Calculated properties

r²SCAN predicts that AuInSn₂(11-20) surface (space group R3m, no. 160) (4.3-Å-thick slab) has a specific surface energy of 0.55 J/m^2.